Calculated properties

Compound	Symmetry	System	Functional	Remark	Result
the gas-phase reaction Hf(NHEt)(NMe2)3 → Hf(NH2)(NMe2)3 + C2H4	-	-	transition-state theory on PBE0-D3(BJ)	not checked against measurements	lg(k∞/s⁻¹) at T = 200 °C -16.8; lg(k∞/s⁻¹) at T = 300 °C -11.5; lg(k∞/s⁻¹) at T = 400 °C -7.8
(111)-oriented bixbyite Y2O3 with 4.6 oxygen atoms per nm² of its clean surface exchanged for chlorine at 2 Cl per O	-	reaction O(surface) + 2 HCl(g) → 2 Cl(surface) + H2O(g), 1.94 nm² cell	rev-vdW-DF2//r2SCAN+rVV10	not checked against measurements; a rebuilt layer, which a real surface needn't reach	avg. reaction energy, zero to current coverage -2.43 eV; mean energy of reaction for raising the coverage from 3.1 per nm² to this value -1.48 eV
amorphous In-Ga-Zn oxide (In:Ga:Zn = 1:1:4)	-	O atom (bonded to 2 Ga and 2 Zn at 1.91 to 2.05 Å), defect-free, quenched sample 2	r2SCAN	such values missed their lab check; a learned potential made the glass; the sign means little, as η is near 1	C_Q (e²qQ/h) of ¹⁷O -2.24 MHz; η (EFG) 0.98
amorphous form of Ga2O3	-	O atom (bonded to 3 Ga; 2.40 Å from the defect) (the higher in coupling of 2 such) at an O vacancy holding two H (charge 0; as two H on metals; the missing O was bonded to 4 Ga; nearest metals Ga at 1.8 Å, Ga at 2.1 Å, Ga at 2.2 Å, Ga at 2.3 Å and Ga at 3.2 Å)	r2SCAN	such values missed their lab check; a learned potential made the glass	C_Q (e²qQ/h) of ¹⁷O 5.66 MHz; η (EFG) 0.40
electron-impact ion-pair formation from gas-phase IrO4 giving IrO3⁺ and O⁻	-	-	PBE0-D3(BJ)//ωB97X-D3(BJ)	not checked against measurements	thermochemical threshold at 0 K 11.66 eV
reaction OsBr3(g) + e⁻ → OsBr2(g) + Br⁻(g)	-	-	ωB97M-V//ωB97X-D3(BJ)	not checked against measurements	thermochemical threshold at 0 K -0.90 eV
C solute atom at the [1-10]-axis Σ11 symmetric tilt CSL boundary on the (332) plane of fcc Cu	-	most stable site, one solute atom per 1.20 nm²	r2SCAN	-	shortest C–Cu interatomic distance involving the solute 2.04 Å; Bader charge of the carbon solute -1.03 e; V_Voronoi of the C solute 7.9 Å3
Ti2N	P42/mnm	Si migration by the vacancy mechanism, on Ti's site, paired with a vacancy of Ti	PBEsol on r2SCAN geometries	not checked against measurements; activation energies built on it missed their lab check	migration barrier in all three dimensions 2.26 eV; peak energy of the highest impurity–vacancy exchange step, measured from the most strongly bound impurity–vacancy pair 2.23 eV
amorphous indium gallium zinc oxide with an atomic ratio of In:Ga:Zn = 1:4:1	-	Ga atom (neighbours O at 1.91, 1.94, 1.94, 1.94 and 2.03 Å; nearest metal Ga at 2.87 Å; 2.43 Å from the defect) at an O vacancy (charge +1; the missing O was bonded to 2 Ga; nearest metals Ga at 1.9 Å, Ga at 2.4 Å, Zn at 2.7 Å, Ga at 2.9 Å and Zn at 3.0 Å)	r2SCAN	not checked against measurements; a learned potential made the glass; this method's Ga and In couplings were 30 to 70% too small in two measured radicals; the isotropic part lacks core polarization; this form is never the stable one in HSE06	⁶⁹Ga isotropic HFC constant 72.8 MHz; smallest-magnitude principal component of the ⁶⁹Ga HFC tensor 66.9 MHz; ⁶⁹Ga HFC tensor principal value of intermediate magnitude 67.2 MHz; largest-magnitude principal component of the gallium-69 hyperfine interaction 84.3 MHz
the gas-phase ion-pair formation e⁻ + InMe3(thf) → InMe2(thf)⁺ + CH3⁻ + e⁻	-	thf: tetrahydrofuran	PBE0-D3(BJ)//ωB97X-D3(BJ)	not checked against measurements	thermochemical threshold at 0 K 7.61 eV
NiPr2⁻ + AlCl2 fragmentation channel in DEA to gaseous AlCl2(NiPr2)	-	-	r2SCAN-D4//ωB97X-D3(BJ)	not checked against measurements	thermochemical threshold at 0 K 2.96 eV
slab model of the orthorhombic Pca21 ZrO2 (001) surface (free-standing, 4 cation layers)	-	polar axis c, with 2 H2O taken up on each face and 1 × (H⁺ taken off on the positive face and H⁺ added on the negative face) per 27 Å² cell	r2SCAN+rVV10	not checked against measurements	bulk-normalized polar displacement at the slab center (component along the bulk polarization) 107 %; magnitude of the in-plane cation off-centering relative to the anions at the slab center 0.008 Å; relative cation–anion displacement at the centre of the film (positive for cations shifted towards the positive surface) 0.309 Å